Task: estimate the r²SCAN result for orthorhombic CaAg5Ga7 (Imm2).
Answer: unscreened intraband plasma energy 4.72 eV, smallest principal value of unscreened ħω_p 4.62 eV, lowest bulk plasmon energy 12.48 eV, plasmonic figure of merit −ε′/ε″ at 633 nm 0.73, solar absorptivity of the opaque material 26 % and luminous transmittance of a 10 nm thick film 17 %